Within Stillinger-Weber (force field), Cd<sub>4</sub>SSe<sub>5</sub>Zn<sub>2</sub> [P3m1, trigonal] is found to have an atomic volume of 25 Å³/atom.